We ran PBEsol+SOC on V2Ti2O7 (Fd-3m, No. 227) and found that its largest atomic spin magnetic moment is 1.909 μB and its magnitude of the largest atomic orbital magnetic moment is 0.051 μB.
When HfTa4Fe (C2/m, No. 12) is calculated with r2SCAN+rVV10, the net magnetic moment μ is 0.07 μB per atom.